Na2Te2O7 in Imma / DFT (r2SCAN) / frequency of the most intense Raman mode: 741 cm⁻¹ / percentage of the total Raman spectral area in the strongest line: 53 / Raman scattering efficiency of the most intense mode: 610 ×10⁻⁹ per cm per sr / differential Raman cross section per unit volume summed over all lines: 1200 ×10⁻⁹ per cm per sr / ⟨ε_∞⟩: 3.52
MgCu2SiTe4 in I-42m / r²SCAN + SOC (remark: The undoped crystal's own electrons and holes change the coefficient by 10 μV/K or more up to 10¹⁸ per cm³ at 900 K, and the second set's often at heavier doping and lower temperature too. Those values hang on the gap, and on giving electrons and holes the same relaxation time. r2SCAN usually makes a gap too narrow. HSE06 gives these bands a gap of 1.37 eV) / intrinsic Seebeck coefficient along the a axis at 600 K: -126 μV/K / intrinsic Seebeck coefficient along the a axis at 900 K: -47 μV/K / Seebeck coefficient along c at zero doping and T = 600 K: 196 μV/K / Seebeck coefficient along c at zero doping and T = 900 K: 223 μV/K
MgTa2O6 in P321, electrons / r²SCAN + SOC / Seebeck coefficient S at T = 300 K and doping concentration 1e+18 cm⁻³: -664 μV/K / Seebeck coefficient S at T = 300 K and doping concentration 1e+19 cm⁻³: -465 μV/K / Seebeck coefficient S at T = 300 K and doping concentration 1e+20 cm⁻³: -266 μV/K / Seebeck coefficient S at T = 300 K and doping concentration 1e+21 cm⁻³: -83 μV/K
K2C3O3N3H in Cmcm / DFT (r2SCAN) / specific heat capacity at constant volume c_V (T = 298 K): 0.801 J/g·K
CrLiS2 in P-3m1 / r²SCAN and PBEsol+U / frequency of the strongest IR mode: 317 cm⁻¹ / maximum IR mode intensity: 1023 km/mol / total infrared absorption intensity: 1832 km/mol / highest longitudinal-optic (LO) polar mode frequency: 424 cm⁻¹
Sr3NaSbO6 in R-3c, temperature: 300 K / DFT (r2SCAN) / a-axis lattice thermal conductivity of a single 100 nm grain: 3.2 W m-1 K-1 / b-axis lattice thermal conductivity of a single 100 nm grain: 3.2 W m-1 K-1 / lattice thermal conductivity along the c axis within a single 100 nm grain: 3.8 W m-1 K-1
TmNaGeO4 in Pnma, temperature: 600 K / DFT (r2SCAN) / frequency at which the normalised accumulated lattice thermal conductivity for 100 nm crystallites reaches 50%: 65 cm⁻¹ / frequency at which the normalised accumulated lattice thermal conductivity for 100 nm crystallites reaches 90%: 203 cm⁻¹
CoP2O6 in C2/c, temperature: 300 K / r²SCAN+U / median mean free path of heat-carrying phonons: 11 nm / thermal-conductivity-weighted median phonon group velocity: 3.2 km s⁻¹ / median lifetime of heat-carrying phonons: 3.9 ps
IrRhLa2B2N2 in P-4m2 / DFT (r2SCAN) / energy of the highest-frequency phonon mode: 120 meV
K2SiAs2 in Ibam / HSE06 + SOC / Seebeck coefficient S of the undoped material at 900 K: -198 μV/K
YLaF6 in P4_2/m / DFT (r2SCAN) / Fröhlich electron-phonon coupling parameter for holes: 14.9 / average LO phonon energy: 35 meV
Sr3Ba3As4P2 in P-62m / r²SCAN and r²SCAN+rVV10 / ε_∞: 7.12 / ionic part of the relative permittivity: 5.00 / real part of the refractive index: 2.67 / refractive index anisotropy (Δn): 0.490 / below-bandgap Fresnel reflectance: 0.207 / electronic contribution to the polarizability: 62.1 Å³ per formula unit
AgPS in Pnma, holes / r²SCAN + SOC (remark: The undoped crystal's own electrons and holes change the coefficient by 10 μV/K or more up to 10¹⁹ per cm³ at 600 K and up to 10²⁰ at 900 K, and the second set's often at heavier doping and lower temperature too. Those values, of which some even have their sign reversed, hang on the gap, and on giving electrons and holes the same relaxation time. r2SCAN usually makes a gap too narrow. HSE06 gives these bands a gap of 0.89 eV) / Seebeck coefficient S at T = 600 K and doping concentration 1e+18 cm⁻³: -1 μV/K / Seebeck coefficient S at T = 600 K and doping concentration 1e+19 cm⁻³: 253 μV/K / Seebeck coefficient S at T = 600 K and doping concentration 1e+20 cm⁻³: 146 μV/K / Seebeck coefficient S at T = 600 K and doping concentration 1e+21 cm⁻³: 51 μV/K
Cr3C2 in Pnma, temperature: 600 K / DFT (r2SCAN) / median speed of the phonons responsible for heat conduction along the hardest heat-flow direction: 3.8 km s⁻¹ / median lifetime of the phonons responsible for heat conduction along the hardest heat-flow direction: 4.2 ps
Al2MgSe4 in R-3m, holes in the valence band / r²SCAN + SOC / peak τ-scaled power factor σS²/τ at 300 K: 3.9 ×10¹⁰ W/(m K² s) / peak τ-scaled power factor σS²/τ at 600 K: 15 ×10¹⁰ W/(m K² s) / peak τ-scaled power factor σS²/τ at 900 K: 29 ×10¹⁰ W/(m K² s)
high-temperature monoclinic BiPO4, holes in the valence band / HSE06 + SOC / Seebeck coefficient S at T = 300 K and doping concentration 1e+18 cm⁻³: 552 μV/K / Seebeck coefficient S at T = 300 K and doping concentration 1e+19 cm⁻³: 355 μV/K / Seebeck coefficient S at T = 300 K and doping concentration 1e+20 cm⁻³: 171 μV/K / Seebeck coefficient S at T = 300 K and doping concentration 1e+21 cm⁻³: 56 μV/K